Calculated properties

compound & symmetry & method & calculated bandgap [eV] \\
\hline
CaYCu$_{2}$Ga & Imm2 & HISS & 0.00 \\